First-principles data

| crystal | symmetry | functional | result |
|---|---|---|---|
| orthorhombic Ir₂CuPtAl₄ | C222 | PET-OMat-S (machine-learned potential) | lowest zone-center optical phonon frequency (negative if imaginary) 73.47 cm-1 |
| triclinic Zn₅CdS₂Se₄ | P1 | HISS+SOC | calculated E_g (direct) 2.797 eV; orientationally averaged effective hole mass (harmonic average) 0.329 m0 |